Simulation summary

Q: What does PBEsol give for the (010) surface plane of BaAgSbSe3 (P21/m) (10.6-Å-thick slab)?
A: The theoretical minimum direct band gap is 0.966 eV.

Task: estimate the r2SCAN result for the (001) surface plane of Li3Ba2NbN4 (C2/c) (9.6-Å-thick slab).
Answer: theoretical minimum direct band gap 1.973 eV

Q: What does TASK give for an ultrathin sheet of WMoSe2Te2 (C2/m) (2-layer stack)?
A: The theoretical minimum direct band gap is 1.558 eV.

Task: estimate the HSE06 result for RhAsTe (Pca21).
Answer: theoretical minimum direct band gap 1.461 eV